Relaxed structures from a DFT study of the aqueous cleavage of the Si-Si bond of Si(SiH3)F2-SiH3 (a cluster model of silicon) by F⁻; 2 further explicit waters

They can include metastable forms and fragments. Learned potentials proposed many of the starting structures.

The reactants' complex (3 F, 10 H, 2 O and 3 Si atoms, charge -1, singlet), relaxed in B3LYP-D4 in a continuum of water:
18
pbc="F F F"
F -0.573 -2.883 0.304
Si -0.896 -1.453 -0.424
F -2.106 -1.984 -1.432
Si 0.802 -0.82 -1.912
Si -2.009 0.03 1.011
F 1.662 1.504 1.602
O 0.943 -0.811 1.068
O 1.051 3.243 -0.184
H 1.255 0.56 -1.61
H 1.955 -1.75 -1.789
H 0.319 -0.856 -3.32
H -1.44 1.391 0.855
H -3.463 0.091 0.696
H -1.851 -0.409 2.421
H 1.288 2.553 0.507
H 0.901 -1.291 1.908
H 0.936 2.736 -1
H 1.226 0.149 1.299

The products' complex (3 F, 10 H, 2 O and 3 Si atoms, charge -1, singlet), relaxed in B3LYP-D4 in a continuum of water:
18
pbc="F F F"
F -0.598 2.468 -2.204
Si -0.421 1.114 -1.27
F 1.281 1.319 -1.303
Si -0.304 -0.981 -2.327
Si 0.086 -1.681 1.752
F -2.154 0.939 -1.244
O -0.402 1.395 0.388
O 1.683 2.071 2.04
H 1.071 -1.536 -2.464
H -1.123 -2.003 -1.616
H -0.867 -0.879 -3.706
H -1.326 -1.466 1.36
H 0.235 -3.058 2.289
H 0.474 -0.709 2.802
H 0.944 1.815 1.438
H -1.275 1.368 0.806
H 0.971 -1.527 0.573
H 1.726 1.351 2.686

An intermediate (3 F, 10 H, 2 O and 3 Si atoms, charge -1, singlet), relaxed in B3LYP-D4 in a continuum of water:
18
pbc="F F F"
F 1.493 -2.004 -1.039
Si 0.392 -1.01 -0.147
F 1.674 -0.355 0.701
Si -0.327 0.18 -2.047
Si -0.719 -2.833 0.845
F -0.702 0.043 0.831
O -0.697 2.733 1.121
O 2.097 2.486 0.849
H 0.369 -0.197 -3.309
H -0.152 1.649 -1.86
H -1.784 -0.051 -2.265
H -2.162 -2.813 0.467
H -0.185 -4.169 0.461
H -0.665 -2.741 2.332
H -1.1 3.112 0.325
H -0.778 1.761 1.004
H 1.141 2.695 0.938
H 2.104 1.514 0.792

An intermediate (3 F, 10 H, 2 O and 3 Si atoms, charge -1, singlet), relaxed in B3LYP-D4 in a continuum of water:
18
pbc="F F F"
F 3.022 -1.313 -0.082
Si 1.547 -1.038 0.507
F 1.562 -2.026 1.8
Si -0.197 -1.737 -0.862
Si -1.978 0.767 1.527
F 1.598 0.392 1.235
O 1.617 0.656 -1.421
O -0.391 2.415 -0.913
H -1.126 -0.635 -1.18
H -0.916 -2.852 -0.199
H 0.435 -2.246 -2.107
H -1.222 -0.558 1.675
H -3.364 0.14 1.357
H -2.105 1.053 3.026
H 0.891 1.323 -1.3
H 1.591 0.404 -2.356
H -0.912 2.006 -0.151
H -0.053 3.25 -0.555

An intermediate (3 F, 10 H, 2 O and 3 Si atoms, charge -1, singlet), relaxed in B3LYP-D4 in a continuum of water:
18
pbc="F F F"
F 1.389 -0.27 0.404
Si -0.378 0.091 0.341
F -2.085 0.435 0.244
Si 0.184 2.289 0.977
Si -0.837 -1.634 1.88
F -2.194 -0.206 -2.953
O 2.211 -0.972 -2.073
O -0.387 -0.286 -1.324
H -0.961 3.243 1.036
H 1.19 2.875 0.042
H 0.817 2.298 2.329
H -1.91 -2.537 1.369
H 0.327 -2.496 2.234
H -1.351 -1.063 3.161
H 2.285 -0.73 -1.127
H 2.689 -0.275 -2.548
H -1.465 -0.231 -2.264
H 0.476 -0.53 -1.729

An intermediate (3 F, 10 H, 2 O and 3 Si atoms, charge -1, singlet), relaxed in B3LYP-D4 in a continuum of water:
18
pbc="F F F"
F -3.411 -0.317 0.032
Si -1.897 0.289 -0.041
F -1.506 0.652 -1.58
Si -0.483 0.261 1.822
Si 2.272 1.197 -0.707
F -2.411 1.856 0.292
O -1.379 -1.561 -0.445
O 1.083 -1.859 -1.061
H 0.425 -0.907 1.887
H -1.385 0.214 3.009
H 0.296 1.52 1.898
H 3.024 1.616 0.554
H 3.307 1.698 -1.715
H 1.341 2.405 -0.78
H -0.387 -1.716 -0.693
H -1.913 -2.012 -1.122
H 1.484 -0.927 -0.943
H 1.542 -2.411 -0.407
